Calculated properties

CrSn4Se8 (space group R-3m, No. 166), point defect v_Se^× (3-fold site), 26-atom supercell, elemental reference states by r2SCAN meta-GGA (remark: doubtful) => formation energy 1.17 eV
Ca2RuAgO6 (space group R3, No. 146), point defect v_Ca^× (site 2 of 2), 40-atom supercell, elemental reference states by vdW-DF-cx (remark: doubtful: it includes the strain energy of another functional's geometry) => formation energy 8.00 eV
half-Heusler HfRhAs, point defect v_Rh^×, 24-atom supercell, elemental reference states by TM => formation energy 2.26 eV
LaRh2PtB (space group P4/mmm, No. 123), point defect N_i^×, 30-atom supercell, elemental reference states by optB88-vdW (remark: doubtful: it includes the strain energy of another functional's geometry) => formation energy 1.30 eV
TaMo7 (space group P4/mmm), neutral Mo-on-Ta antisite, 32-atom cell, Ta-rich by r2SCAN meta-GGA => formation energy 0.62 eV
BaAu2GaSi (space group P4/nmm, No. 129), point defect v_Ba^×, 30-atom supercell, elemental reference states by HSE06 hybrid DFT (remark: doubtful: it includes the strain energy of another functional's geometry) => formation energy 3.56 eV
BaMg2LaCo (space group P4/mmm, No. 123), point defect v_La^×, 30-atom supercell, elemental reference states by PET-OMat-S (machine-learned potential) => formation energy 1.75 eV
aluminate sodalite Cd4Al6O12S, point defect v_Al^×, 46-atom supercell, elemental reference states by DFT (PBEsol) => formation energy 13.50 eV
MnCo5Ni2 (space group P4/mmm, No. 123), point defect v_Ni^× (next to 12 Co), 32-atom supercell, elemental reference states by MACE-MPA-0 (machine-learned potential) => formation energy 1.85 eV
Bi2Se3 (space group P21/m), neutral Se-on-Bi antisite (site 2 of 2), 40-atom cell, Se-rich by r2SCAN meta-GGA => formation energy 1.12 eV
VPt2Pd6 (space group Fmmm, No. 69), point defect Va_Pd^× (next to 8 Pd, 2 Pt and 2 V), 27-atom supercell, elemental reference states by BEEF-vdW (remark: doubtful: it includes the strain energy of another functional's geometry) => formation energy 0.90 eV
ordered Hf0.5Ti0.5N (space group P63/mmc, No. 194), point defect N_i^×, 32-atom supercell, elemental reference states by r2SCAN meta-GGA => formation energy 3.70 eV